compound; symmetry; theory; electron band mass [m0]
HfZrSeS5; Pm; DFT-r2SCAN; 0.26
Sr4PbO5; I4/m; DFT-r2SCAN; 0.52
Bi2WO6; Pca21; DFT-r2SCAN; 1.73
BaMg2Sb2; No. 164; r²SCAN+rVV10; 0.36
SrCdSnO4; No. 10; DFT-r2SCAN; 0.30
MnTe; No. 216; r²SCAN+rVV10; 1.33
KFe2AsSe; Amm2; DFT-r2SCAN; 1.36
Zn3BeS4; No. 6; DFT-r2SCAN; 0.25
NaMgSb; No. 62; r²SCAN+rVV10; 0.53
Cs2MgSnH6; No. 225; DFT-r2SCAN; 0.35
alpha-MnS; Fm-3m; r²SCAN+rVV10; 1.51
BiSBr; No. 62; DFT-r2SCAN; 0.51
GaSeCl; No. 156; DFT-r2SCAN; 0.21
SiTeSe; No. 9; r²SCAN+rVV10; 0.67
HgWO4; No. 15; DFT-r2SCAN; 0.80
LiBiO2; No. 15; DFT-r2SCAN; 0.46
MgCd2P2; No. 164; DFT-r2SCAN; 0.23
TlBiS2; No. 194; r²SCAN+rVV10; 0.21
YHf2TaO8; No. 13; DFT-r2SCAN; 2.23
Ba2NbSbO6; No. 146; DFT-r2SCAN; 1.32
K2Hg5Se6; No. 1; r²SCAN+rVV10; 0.20
Li4GeO4; No. 63; DFT-r2SCAN; 0.59
Pb4OSe3; No. 59; r²SCAN+rVV10; 0.24
Cs2PdI2Cl4; No. 139; DFT-r2SCAN; 0.25
RbMn2AuAs2; I4/mmm; r²SCAN+rVV10; 0.32
LuHgSI; No. 59; r²SCAN+D4; 0.75
CdZnGe2O6; No. 148; DFT-r2SCAN; 0.25
YAgS2; No. 141; DFT-r2SCAN; 0.30
Lu2Cu2SeS3; No. 156; DFT-r2SCAN; 0.71
MgCd3O4; No. 31; DFT-r2SCAN; 0.21
KZnP; P63/mmc; DFT-r2SCAN; 0.19
MgIn2Se4; No. 166; DFT-r2SCAN; 0.18